First-principles data

1. HfZrO4 (P-1, triclinic), selenium-for-oxygen substitution (SeO), chemically ordered alloy, 2i lattice site, neighbour shell of 1 Hf, 2 Zr and 1 O with mean radius 2.20 Å: r2SCAN meta-GGA Bader charge of the Se atom (defect charge +6) 1.95 e, Bader charge of the Se atom (defect charge +4) 0.88 e, Bader charge of the Se atom (defect charge +2) -0.12 e, Bader charge of the Se atom (defect charge 0) -1.03 e